[r2SCAN] In4NSb3 (space group Pmm2) (remark: without LO-TO splitting): top optical phonon = 474 cm⁻¹